Computed values

GaAlPSb (space group Pmm2) (+3% biaxial strain in the (010) plane) was studied in HSE06 hybrid DFT, where its theoretical lowest direct bandgap equals 0.634 eV.